rhombohedral perovskite LaAlO₃, Mn_Al center, lowest-energy configuration for each charge state | DD-r²SCAN (remark: rough, as the host's stress is far from linear; not checked against measurements) | d(E_T − E_V)/dp, 0/-1 level 45 meV/GPa | pressure coefficient of the (0/-1) transition level relative to the conduction band, as depth below the CBM -54 meV/GPa
N hopping along the Ir/TiN coincidence interface (Ir(111) ∥ TiN(111), Ti-terminated), commensurate 16:13 interface supercell, rotated 13.9°, TiN strained 0.8%/0.8% | DFT (PBEsol) (remark: the same calculation in r2SCAN missed its lab check; an idealized interface) | relative energy of substitutional N, referenced to the most stable N state there 1.14 eV | relative energy of interstitial N, referenced to the most stable N state there 0.00 eV
a 4-atom Zn cluster on Ir(111), lowest form found, unreacted with the surface | RPBE (remark: the same calculation in r2SCAN+rVV10 missed its lab check; a larger cell may hold a lower, longer shape) | cluster binding energy per atom vs. separated adatoms on the surface (positive = bound) 0.05 eV | energy required to detach a single atom from the cluster onto the bare surface as an isolated adatom 0.02 eV | E/atom above the bulk metal -0.49 eV | E_b = (E_slab + n E_atom − E_cluster/slab)/n 1.23 eV | E_2 + E_2 − E_N (adsorbed clusters, N the total number of atoms) 0.24 eV
hexafluoroacetylacetone (enol) adsorbed on bare TiN(111), ending in Ti, coverage 1.08 per nm², reacted: split into C5HOF6 (on Ti) and OH (on Ti), 1 C-O bond opened | rev-vdW-DF2 (remark: the same calculation in r2SCAN+rVV10 missed its lab check; other products may be lower) | ΔE_ads, reactive, from the gas phase (exothermic < 0) -8.53 eV
gaseous SnH3(NEt2), name: (diethylamido)trihydridotin | G0W0@ωB97X-D3(BJ)//ωB97X-D3(BJ) (remark: not checked against measurements) | binding energy of the occupied level numbered 2 from the HOMO, degenerate sets counted once 11.1 eV | binding energy of the occupied level numbered 3 from the HOMO, degenerate sets counted once 11.7 eV | binding energy of the occupied level numbered 4 from the HOMO, degenerate sets counted once 11.8 eV | binding energy of the occupied level numbered 5 from the HOMO, degenerate sets counted once 12.1 eV | binding energy of the occupied level numbered 6 from the HOMO, degenerate sets counted once 12.6 eV | binding energy of the occupied level numbered 7 from the HOMO, degenerate sets counted once 13.1 eV
H-covered Si(110) with one H adsorbed on each first-layer Si atom, one impact of a neutral 25 eV Ar atom, normal incidence, b(H) = 1.30 Å and b(Si) = 1.31 Å, with H 1.2 Å above the top and Si at it, T_s = 0 K, taken at maximum projectile force | PBEsol on r²SCAN geometries (remark: not checked against measurements; one trajectory, not a mean) | relative potential energy (reference: substrate at rest, projectile far from the surface) 13.64 eV
reorganized form of the bare monoclinic ZrO₂ (001) facet after HCl adsorption to a coverage of 11.2 nm⁻², 1.07 nm^2 surface supercell | HSE06//r²SCAN+rVV10 (remark: a rebuilt layer, which a real surface needn't reach) | vacuum potential energy step change from the unmodified surface, relative to the deep-slab potential 1.21 eV
Gd-doped monoclinic Hf₀.₂₅Zr₀.₇₅O₂ (P21/c) with Gd on 6.25% of cation sites and charge-compensating vacancies on 1.56% of O sites, cell and ions relaxed to zero stress, single Zr₂₃Hf₇Gd₂O₆₃ SQS cell | DFT (PBEsol) (remark: not checked against measurements; 4f levels left out) | theoretical energy gap (counting any defect levels) 3.67 eV
dissociation of adsorbed AlCl₃ into adsorbed AlCl₂ and Cl on Al/Ir-terminated IrAl(110) with 9.8 preadsorbed F atoms per nm², cell cross-section 1.02 nm^2 | r²SCAN+rVV10//rev-vdW-DF2 (remark: the same calculation in rev-vdW-DF2 missed its lab check on clean surfaces' barriers; the layer has a lower arrangement that the search missed; the surface itself rearranges; counts from the reactant's rearranged layer; the search may have missed a lower arrangement of the layer; may include a further rebuilding of the surface; it binds differently on the clean surface; the clean surface's value is doubtful) | ΔΔE_TS (covered − clean, each vs. gas phase) -0.39 eV
hydroxylated wz-ZnO(0001) (5.6 μ-OH nm⁻²), Cl atom (bonded to 2 Zn of the surface) of reacted Cl2 (split into Cl (on Zn) and Cl (on O and Zn)), θ = 0.92 nm⁻² | r²SCAN ΔSCF on r²SCAN+rVV10 geometries (remark: its lab check passed, but had no case like this; the slab has an unscreened polarization field; the slab's own field lowers the top's lines by roughly 0.2 eV against the substrate's; other products may be lower) | Cl 2p3/2 core-level binding energy (CLBE, from the surface's pre-adsorption vacuum level, aligned to one measured peak) 201.45 eV
CuInP2S6-type monolayer of CuBiP2Se6 at the transition state of uniform reversal with its dipole like the polar form's, dipole up, D/ε0 applied along the layer normal, positive up, atoms held in place | r²SCAN+rVV10 (remark: not checked against measurements) | energy relative to its polar form at 2 V/nm 81.14 meV per 10-atom cell
Os [P6₃/mmc], substrate-free layer, 1.08 nm thick, parallel to the (0001) plane, 5-atomic-layer slab, ordered F adsorption on the top side at a coverage of 7.7 × 10¹⁴ atoms/cm² | DFT (r2SCAN) | electronic density of states D(E_F) per atom of the conducting material 0.828 states/(eV atom)
HfZrO₄ (hafnium zirconium oxide) [Pc], Al_Hf-Ta_Hf complex, polar orthorhombic phase, Hf and Zr in alternate (001) planes, charge -1, spin 1/2, about C1 symmetry, nucleus: Zr with 7 O at 2.08 to 2.29 Å, 3.39 Å from the atom with the most spin | PBEsol on HSE06 geometries (remark: hardly checked against measurements for such a metal; the isotropic part lacks core polarization) | b(⁹¹Zr) (axial hf coupling, A∥ = a + 2b) 1.11 MHz
an extra Hf atom in amorphous W36Si14N50, relaxed from the largest voids, mean over sites | PBEsol on r²SCAN geometries (remark: not checked against measurements; a learned potential made the glass; an estimate, as the glass settled further at some sites) | E_sol (ref. bulk Hf) -2.74 eV
MeOH adsorbed on Ge(110), with one H on each top Ge atom, coverage 0.74 per nm², intact | rev-vdW-DF2//r²SCAN+rVV10 (remark: not checked against measurements) | adsorption energy, negative when adsorption is favourable -0.20 eV
surface reaction SiHCl₃_ad → SiHCl₂_ad + Cl_ad on Si-terminated TaSi₂(101̄2) in the presence of 6.5 coadsorbed I per nm², cell cross-section 1.53 nm^2 | RPBE//rev-vdW-DF2 (remark: the surface itself rearranges; an adsorbed state may be short-lived; the layer rearranges into a higher form than its reference, and a lower one may exist; the search may have missed a lower arrangement of the layer; the reactant is unbound in this method, so this means little) | activation energy (E_a) relative to the adsorbed reactant state 3.85 eV
amorphous Ga-Zn oxide (Ga:Zn = 2:1), O atom (bonded to 2 Ga; 3.75 Å from the defect) at an O vacancy (charge 0; the missing O was bonded to 2 Ga and 1 Zn; nearest metals Ga at 1.4 Å, Ga at 1.7 Å, Zn at 2.3 Å, Ga at 3.1 Å and Ga at 3.1 Å) | DFT (r2SCAN) (remark: not checked against measurements; a learned potential made the glass; with the core hole its sign may differ) | O 1s BE shift (initial state only) vs. mean O BE of the defect-free film 0.16 eV | O 1s BE shift (initial state only, same atom, defective minus pristine) 0.14 eV
Cu [Fm-3m], cleavage through a sheet of S on Cu sites in the (111) plane, 9.04 S per nm² or 1 per 2 primitive cells of the plane, neutral cell, cut between atomic planes 2.06 Å apart, with S in the crystal before cleaving | DFT (r2SCAN) | S Bader charge -0.55 e | d_min(S-Cu) 2.242 angstrom | out-of-plane expansion at the sheet 0.44 angstrom
clean (100)-oriented aluminum surface, one impact of a neutral 25 eV Ar atom, normal incidence, impact line 1.06 Å from one top Al atom and 1.96 Å from another top Al atom, slab at 0 K | r²SCAN molecular dynamics (remark: one trajectory, not a mean) | E_kin(reflected Ar) 1.33 eV | fraction of incident energy retained by the reflected Ar 5.3 % | outgoing angle of the reflected argon atom with respect to the surface normal 9 deg | θ_scat of reflected Ar (measured from the incident direction) 171 deg
O interstitial in amorphous In-Zn-O (In:Zn = 1:1), at a site where it rests at charge 0 as a peroxide ion, with O bonded to Zn at 1.99 Å, Zn at 2.16 Å, In at 2.21 Å, and O bonded to Zn at 2.12 Å, Zn at 2.19 Å, In at 2.30 Å | hybrid DFT (HSE06) (remark: a learned potential made the glass; not checked against measurements, and a related check on crystals missed; a single hole may be bound too weakly; one site in one model; includes a lasting rearrangement of the glass) | effective correlation energy U_eff -0.70 eV
wurtzite GaN, Cd_Ga-Zn_Ga complex, charge 0, spin 1, about C1 symmetry, nucleus: N with 3 Ga at 1.94 to 1.95 Å and 1 Cd at 2.23 Å, 3.57 Å from the atom with the most spin | PBEsol on HSE06 geometries | a_iso(¹⁴N) 2.65 MHz | ¹⁴N dipolar HFCC A_dip (A∥ = A_iso + 2A_dip) 3.80 MHz | ¹⁴N quadrupole coupling constant e²qQ/h 0.47 MHz | net unpaired spin inside the atomic Voronoi polyhedron 0.197 electrons
β-Si₃N₄(0001) slab whose surface carries 6.0 F atoms and 6.0 NH species per nm², reaction Si* + F* + HBr(g) → SiBr* + HF(g) at a top Si atom (originally bonded to 3 N and 1 F), 1.50 nm^2 surface supercell | r²SCAN+rVV10 (remark: not checked against measurements) | reaction energy ΔE for taking up the ligand 0.73 eV
interstitial O in amorphous In-Ga-Zn oxide (In:Ga:Zn = 4:1:1), mean over sites | DFT (r2SCAN) (remark: a learned potential made the glass; not checked against measurements; it may sooner change its charge at most sites; a lower hop is often missed) | lowest single-hop barrier (charge -2, the spare oxide ion moves on) 0.90 eV | lowest single-hop barrier (charge 0, the O-O bond passes to another pair of O) 0.97 eV
CH₃CH₂I(a) → C₂H₅(a) + I(a) on the Mo(110) surface with a preadsorbed chlorine density of 8.9 atoms/nm², cell cross-section 1.12 nm^2 | optB88-vdW//rev-vdW-DF2 (remark: the same calculation in rev-vdW-DF2 missed its lab check on clean surfaces' barriers; the layer rearranges into a higher form than its reference, and a lower one may exist; the barrier may be too high, as the path starts above the reactants' lowest state; the saddle is mainly another motion than the bond's breaking) | reverse activation barrier from the separately adsorbed products 0.93 eV
the gas-phase ligand exchange NbI5 + SiH2Cl2 → NbHI4 + SiHCl2I | ωB97M-V//ωB97X-D3(BJ) (remark: not checked against measurements) | 298 K activation enthalpy for the singlet channel measured from the separated-reactant asymptote 60.2 kJ/mol
α-quartz SiO₂, B_Si-Cuᵢ complex, total magnetization (μB): 1 for q = -1, 0 for q = -2, metastable minimum for q = -2 | DFT (r2SCAN) (remark: one charge is never the lowest (negative U); such barriers missed their lab check, and real ones can be far lower) | classical barrier for electron capture at charge state -1 (configuration-coordinate diagram) 0.03 eV | E_b (Marcus), electron capture, q = -1 0.03 eV
the C40 VSi2(0001) / 7 O atoms per nm² / C40 VSi2(0001) junction, listed from the bottom up, close-packed rows parallel | DFT (PBEsol) (remark: the same calculation in r2SCAN missed its lab check; an idealized interface; the parted faces rebuild; a lower structure may exist) | W_sep,min 2.30 J/m2
MgSiO₃ glass, reaction Si-O + HBr → Si-Br + H-O of one molecule with one Si-O bond, one representative site: d(Si–O) = 1.73 Å, attacked Si neighbors 4 O, leaving O neighbors 2 Si + 1 Mg, ∠Si–O–X = 120°, 132° from this bond | rev-vdW-DF2 on r²SCAN+rVV10 geometries (remark: the same calculation in r2SCAN+rVV10 missed its lab check on reaction energies; a learned potential made the glass; other bonds change too; the search is unsure in glasses with a metal; the molecule falls apart with no barrier) | ΔE_rxn (vs. free molecule + empty glass, negative = favourable) 1.65 eV
the aqueous equilibrium [Zr(OH)4(H2O)2] + C4H7NO4 ⇌ [Zr(C4H5NO4)(OH)2(H2O)2] + 2 H2O, ligand, in any protonation state: iminodiacetate | PBE0-D3(BJ)/SMD//B3LYP-D4 with no outer waters (remark: not checked against measurements, and ωB97M-V/SMD's mean absolute error on binding constants is 9.3 log units) | log K at 25 °C 14.6
Cr(111)/w-AlN(0001)/Cr(111) capacitor in short circuit, 8 cation layers, mismatch taken up by straining the bcc Cr, abrupt interfaces, no domain walls | PBEsol on r²SCAN+rVV10 geometries (remark: not checked against measurements; an electrode reconstructed) | internal electric field along the film normal (positive along the polarization) 2.3 MV/cm
hydroxylated monoclinic HfO2(-111), with 2.3 terminal OH and 2.3 bridging OH per nm², band of the O-H stretch of hydrogen-bonded OH bonded to two Hf (2 modes per cell) at the reacting site before the step O-H* + Si(nPr)Cl3 → O-Si(nPr)Cl2* + HCl, 1.3 nm² cell | r²SCAN+rVV10 (remark: such values missed their lab check in r2SCAN+rVV10; rough for a hydrogen-bonded group) | fundamental frequency in the Morse oscillator model 2811 1/cm
GeSe₂ glass, one HCl molecule, at one cell's bottleneck, in a ring of 10 Ge and 10 Se atoms, centred 2.49 Å from the nearest atom of the undisturbed glass, closest contact H to Se 2.03 Å | transition-state theory on r²SCAN+rVV10 (remark: not checked against measurements; a learned potential made the glass; may hold only below about 10^4 Pa; uncertain by an order of magnitude or more; a real film may be far more permeable) | log₁₀ gas permeability in mol·m/(m²·s·Pa), that cell, dilute limit, 25 °C -20.1